First-principles data

rev-vdW-DF2 gives the band of the antisymmetric W-F stretch of F bonded to W (the lower in wavenumber of 2 such; one mode per cell) at the reacting site after the step O-SiMe3* + WF6 → O-WF5* + SiMe3F (earlier: SiMe3(NMe2) binds at O-H and loses NMe2 as HNMe2) on α-cristobalite SiO<sub>2</sub>(101) surface with 4.9 single silanol groups per nm² (simulation cell of 1.6 nm²) (remark: such values missed their lab check in r2SCAN+rVV10; the product may have lower forms) a harmonic frequency ω of 603 cm-1.